TiSi2O6 in C222 by PBE -> crystal density 2.286 g cm⁻³, avg. NN distance rNN 1.658 Å, unit-cell edge length a 5.200 Å, unit-cell parameter b 9.513 Å, length of lattice vector c 5.874 Å, mean bond length between the Ti site and its 4 nearest neighbours 1.815 Å
CCrHfN in P4/mmm, tetragonal by PBE -> crystal density 9.933 g cm⁻³, avg. NN distance rNN 2.188 Å, unit-cell edge length a 3.094 Å, length of lattice vector c 4.479 Å, mean bond length between the Cr site and its 6 nearest neighbours 2.205 Å
half-Heusler PtSnTi in F-43m, cubic by LDA (remark: without LO-TO splitting) -> highest Γ-point phonon frequency 222 1/cm
Bi, two-dimensional (2D) nanosheet by HSE06@PBE -> calculated minimum direct band gap 1.025 eV
NbZr3O8 in Pmm2 by PBEsol (remark: doubtful: it includes the strain energy of another functional's geometry) -> formation energy from the elements -3.2 eV/atom
LaTiPb in P63/mmc by MACE-MPA-0 (machine-learned potential) -> arithmetic mean of the Voigt and Reuss shear moduli 28.95 GPa, Hill-averaged Young's modulus 73.32 GPa, C11 119.5 GPa, C12 62.42 GPa, C13 31.33 GPa, C33 48.73 GPa
AsGaInSb in Pmm2, orthorhombic by HSE06+D3(BJ) (remark: doubtful: the step to a band edge, which was taken from another method's bands, may not hold here) -> calculated VBM–CBM gap 0.0 eV
O4PdTlY in I4mm, tetragonal by PBE -> volume per atom 13 Å³ per atom